Computed values

delafossite AgInO2 by r2SCAN with spin–orbit coupling (remark: The undoped crystal's own electrons and holes change the coefficient by 10 μV/K or more up to 10¹⁸ per cm³ at 600 K and up to 10¹⁹ at 900 K, and the second set's often at heavier doping and lower temperature too. Those values, of which some even have their sign reversed, hang on the gap, and on giving electrons and holes the same relaxation time. r2SCAN usually makes a gap too narrow. HSE06 gives these bands a gap of 1.61 eV) => intrinsic electron or hole concentration at 600 K 1.3e+17 cm^-3, intrinsic electron or hole concentration at 900 K 2.3e+18 cm^-3
CsCl-type IrGa (Pm-3m) by r2SCAN with spin–orbit coupling (remark: The undoped crystal's own electrons and holes change the coefficient by 10 μV/K or more up to 10²¹ per cm³ at 300 K, up to 10²¹ at 600 K and up to 10²¹ at 900 K, and the second set's often at heavier doping and lower temperature too. Those values, of which some even have their sign reversed, hang on the overlap, and on giving electrons and holes the same relaxation time) => intrinsic electron or hole concentration at 300 K 2.1e+21 cm^-3, intrinsic electron or hole concentration at 600 K 2.2e+21 cm^-3, intrinsic electron or hole concentration at 900 K 2.4e+21 cm^-3
AsCa4OP (I4mm) by r2SCAN with spin–orbit coupling => intrinsic electron or hole concentration at 900 K 3.2e+15 cm^-3
As4Ni4Ti2Zr (Pm) by HSE06 with spin–orbit coupling => intrinsic electron or hole concentration at 300 K 2.9e+20 cm^-3, intrinsic electron or hole concentration at 600 K 3.7e+20 cm^-3, intrinsic electron or hole concentration at 900 K 5.2e+20 cm^-3
AgCuGeTe4Zn (I-4) by r2SCAN with spin–orbit coupling (remark: The undoped crystal's own electrons and holes change the coefficient by 10 μV/K or more up to 10²⁰ per cm³ at 300 K, up to 10²⁰ at 600 K and up to 10²⁰ at 900 K, and the second set's often at heavier doping and lower temperature too. Those values, of which some even have their sign reversed, hang on the overlap, and on giving electrons and holes the same relaxation time. r2SCAN can close a real gap. HSE06 gives these bands a gap of 0.19 eV) => intrinsic electron or hole concentration at 300 K 6.3e+19 cm^-3, intrinsic electron or hole concentration at 600 K 8.5e+19 cm^-3, intrinsic electron or hole concentration at 900 K 1.2e+20 cm^-3
CuScZrSe4 (Imma) by r2SCAN with spin–orbit coupling (remark: The undoped crystal's own electrons and holes change the coefficient by 10 μV/K or more up to 10¹⁹ per cm³ at 300 K, up to 10²⁰ at 600 K and up to 10²⁰ at 900 K, and the second set's often at heavier doping and lower temperature too. Those values, of which some even have their sign reversed, hang on the overlap, and on giving electrons and holes the same relaxation time. r2SCAN can close a real gap. HSE06 gives these bands a gap of 0.31 eV) => intrinsic electron or hole concentration at 300 K 1.2e+19 cm^-3, intrinsic electron or hole concentration at 600 K 3e+19 cm^-3, intrinsic electron or hole concentration at 900 K 6.2e+19 cm^-3
Ag2MgSe4Sn (I-4) by r2SCAN with spin–orbit coupling (remark: The undoped crystal's own electrons and holes change the coefficient by 10 μV/K or more up to 10¹⁹ per cm³ at 900 K, and the second set's often at heavier doping and lower temperature too. Those values hang on the gap, and on giving electrons and holes the same relaxation time. r2SCAN usually makes a gap too narrow. HSE06 gives these bands a gap of 1.27 eV) => intrinsic electron or hole concentration at 600 K 1.4e+16 cm^-3, intrinsic electron or hole concentration at 900 K 3.8e+17 cm^-3
stannite-type Cu2GeHgS4 by r2SCAN with spin–orbit coupling (remark: The undoped crystal's own electrons and holes change the coefficient by 10 μV/K or more up to 10¹⁹ per cm³ at 600 K and up to 10²⁰ at 900 K, and the second set's often at heavier doping and lower temperature too. Those values, of which some even have their sign reversed, hang on the gap, and on giving electrons and holes the same relaxation time. r2SCAN usually makes a gap too narrow. HSE06 gives these bands a gap of 1.09 eV) => intrinsic electron or hole concentration at 300 K 1.7e+16 cm^-3, intrinsic electron or hole concentration at 600 K 1.1e+18 cm^-3, intrinsic electron or hole concentration at 900 K 6.2e+18 cm^-3
S5Sc4Se (C2/m) by r2SCAN with spin–orbit coupling (remark: The undoped crystal's own electrons and holes change the coefficient by 10 μV/K or more up to 10¹⁹ per cm³ at 600 K and up to 10²⁰ at 900 K, and the second set's often at heavier doping and lower temperature too. Those values, of which some even have their sign reversed, hang on the gap, and on giving electrons and holes the same relaxation time. r2SCAN usually makes a gap too narrow. HSE06 gives these bands a gap of 0.95 eV) => intrinsic electron or hole concentration at 300 K 1.2e+16 cm^-3, intrinsic electron or hole concentration at 600 K 2e+18 cm^-3, intrinsic electron or hole concentration at 900 K 1.4e+19 cm^-3
Bi3InSe8Sn2 (C2/m) by HSE06 with spin–orbit coupling => intrinsic electron or hole concentration at 300 K 1.5e+18 cm^-3, intrinsic electron or hole concentration at 600 K 1.2e+19 cm^-3, intrinsic electron or hole concentration at 900 K 3e+19 cm^-3
Bi2O6TiZn (Cm) by r2SCAN with spin–orbit coupling => intrinsic electron or hole concentration at 900 K 1.6e+16 cm^-3
Rb2Se2 (P-62m) by r2SCAN with spin–orbit coupling (remark: The undoped crystal's own electrons and holes change the coefficient by 10 μV/K or more up to 10¹⁹ per cm³ at 900 K, and the second set's often at heavier doping and lower temperature too. Those values hang on the gap, and on giving electrons and holes the same relaxation time. r2SCAN usually makes a gap too narrow. HSE06 gives these bands a gap of 1.74 eV) => intrinsic electron or hole concentration at 600 K 4e+15 cm^-3, intrinsic electron or hole concentration at 900 K 3.2e+17 cm^-3
2H-S2Sn by r2SCAN with spin–orbit coupling => intrinsic electron or hole concentration at 900 K 9.2e+15 cm^-3
Ag2CdSe3SiTe (Cm) by HSE06 with spin–orbit coupling => intrinsic electron or hole concentration at 900 K 2.5e+16 cm^-3
RbSb2Se4 (P-1) by HSE06 with spin–orbit coupling => intrinsic electron or hole concentration at 900 K 1.1e+16 cm^-3
CuGaSSe (Cc) by HSE06 with spin–orbit coupling => intrinsic electron or hole concentration at 900 K 5.7e+14 cm^-3
BaIn2As2 (P2/m) by HSE06 with spin–orbit coupling => intrinsic electron or hole concentration at 600 K 1.5e+16 cm^-3, intrinsic electron or hole concentration at 900 K 2.9e+17 cm^-3
CaAs3 (P-1) by r2SCAN with spin–orbit coupling (remark: The undoped crystal's own electrons and holes change the coefficient by 10 μV/K or more up to 10¹⁹ per cm³ at 300 K, up to 10²⁰ at 600 K and up to 10²⁰ at 900 K, and the second set's often at heavier doping and lower temperature too. Those values, of which some even have their sign reversed, hang on the overlap, and on giving electrons and holes the same relaxation time. r2SCAN can close a real gap) => intrinsic electron or hole concentration at 300 K 1.1e+19 cm^-3, intrinsic electron or hole concentration at 600 K 3.1e+19 cm^-3, intrinsic electron or hole concentration at 900 K 6e+19 cm^-3
Bi2S5Te (Cmcm) by r2SCAN with spin–orbit coupling (remark: The undoped crystal's own electrons and holes change the coefficient by 10 μV/K or more up to 10¹⁹ per cm³ at 600 K and up to 10²⁰ at 900 K, and the second set's often at heavier doping and lower temperature too. Those values, of which some even have their sign reversed, hang on the gap, and on giving electrons and holes the same relaxation time. r2SCAN usually makes a gap too narrow. HSE06 gives these bands a gap of 0.59 eV) => intrinsic electron or hole concentration at 300 K 1.9e+16 cm^-3, intrinsic electron or hole concentration at 600 K 2.5e+18 cm^-3, intrinsic electron or hole concentration at 900 K 1.6e+19 cm^-3
ZrCuSiAs-type AsLaOZn by HSE06 with spin–orbit coupling => intrinsic electron or hole concentration at 600 K 2.1e+14 cm^-3, intrinsic electron or hole concentration at 900 K 2.3e+16 cm^-3
HgS4Zn3 (Pmn21) by r2SCAN with spin–orbit coupling => intrinsic electron or hole concentration at 900 K 6.7e+14 cm^-3
CdTe (P6422) by HSE06 with spin–orbit coupling => intrinsic electron or hole concentration at 600 K 3.7e+15 cm^-3, intrinsic electron or hole concentration at 900 K 9.9e+16 cm^-3
Ag2GePbS4 (Ama2) by r2SCAN with spin–orbit coupling (remark: The undoped crystal's own electrons and holes change the coefficient by 10 μV/K or more up to 10¹⁸ per cm³ at 900 K, and the second set's often at heavier doping and lower temperature too. Those values hang on the gap, and on giving electrons and holes the same relaxation time. r2SCAN usually makes a gap too narrow. HSE06 gives these bands a gap of 1.84 eV) => intrinsic electron or hole concentration at 600 K 5.4e+14 cm^-3, intrinsic electron or hole concentration at 900 K 7.6e+16 cm^-3
In2Te5(I) (Cc) by r2SCAN with spin–orbit coupling (remark: The undoped crystal's own electrons and holes change the coefficient by 10 μV/K or more up to 10¹⁸ per cm³ at 900 K, and the second set's often at heavier doping and lower temperature too. Those values hang on the gap, and on giving electrons and holes the same relaxation time. r2SCAN usually makes a gap too narrow. HSE06 gives these bands a gap of 1.22 eV) => intrinsic electron or hole concentration at 600 K 8e+15 cm^-3, intrinsic electron or hole concentration at 900 K 4e+17 cm^-3
HfPd4Sb4Zr2 (I-42m) by r2SCAN with spin–orbit coupling (remark: The undoped crystal's own electrons and holes change the coefficient by 10 μV/K or more up to 10¹⁸ per cm³ at 600 K and up to 10¹⁹ at 900 K, and the second set's often at heavier doping and lower temperature too. Those values hang on the gap, and on giving electrons and holes the same relaxation time. HSE06 gives these bands a gap of 0.77 eV) => intrinsic electron or hole concentration at 600 K 1.3e+17 cm^-3, intrinsic electron or hole concentration at 900 K 2.8e+18 cm^-3
BCu2GaSe4 (I-4) by r2SCAN with spin–orbit coupling => intrinsic electron or hole concentration at 900 K 1.8e+16 cm^-3
O3Pb2 (Cmcm) by r2SCAN with spin–orbit coupling (remark: The undoped crystal's own electrons and holes change the coefficient by 10 μV/K or more up to 10¹⁸ per cm³ at 900 K, and the second set's often at heavier doping and lower temperature too. Those values hang on the gap, and on giving electrons and holes the same relaxation time. r2SCAN usually makes a gap too narrow. HSE06 gives these bands a gap of 1.86 eV) => intrinsic electron or hole concentration at 900 K 7.9e+16 cm^-3
MoO3 (Cmcm) by r2SCAN with spin–orbit coupling => intrinsic electron or hole concentration at 900 K 4.3e+15 cm^-3
AsTb (Fm-3m) by hybrid DFT (HSE06) => intrinsic electron or hole concentration at 300 K 2.7e+20 cm^-3, intrinsic electron or hole concentration at 600 K 2.8e+20 cm^-3, intrinsic electron or hole concentration at 900 K 3e+20 cm^-3
RuAsP (Pmn21) by HSE06 with spin–orbit coupling => intrinsic electron or hole concentration at 600 K 9e+15 cm^-3, intrinsic electron or hole concentration at 900 K 4.4e+17 cm^-3
AuGe4K3 (Pmmn) by r2SCAN with spin–orbit coupling (remark: The undoped crystal's own electrons and holes change the coefficient by 10 μV/K or more up to 10¹⁸ per cm³ at 900 K, and the second set's often at heavier doping and lower temperature too. Those values hang on the gap, and on giving electrons and holes the same relaxation time. r2SCAN usually makes a gap too narrow. HSE06 gives these bands a gap of 1.13 eV) => intrinsic electron or hole concentration at 600 K 2.6e+16 cm^-3, intrinsic electron or hole concentration at 900 K 8.5e+17 cm^-3
Ba7F8In2Se6 (C2/m) by r2SCAN with spin–orbit coupling => intrinsic electron or hole concentration at 900 K 4.3e+15 cm^-3